First-principles data

a-SiO2 (4.1 OH/nm²), reaction AlMe2(OiPr) → AlC4H10O* + CH3* (AlMe2(OiPr) = isopropoxodimethylaluminium), 1.45 nm² slab cell, gas phase at 10 Pa
functional: transition-state theory on ωB97M-V//r²SCAN+rVV10
remark: r2SCAN+rVV10 missed its lab check on sticking probabilities; one patch of a glass that a learned potential made; the adsorbed and transition states count from slightly different forms of the surface; the slab has a lower form; with estimated vibrations
log10 of the net rate per site in s⁻¹, ignoring competing reactions (150 °C): -30.4
log10 of the net rate per site in s⁻¹, ignoring competing reactions (250 °C): -22.3
log10 of the net rate per site in s⁻¹, ignoring competing reactions (350 °C): -19.0
log10 of the net rate per site in s⁻¹, ignoring competing reactions (450 °C): -16.8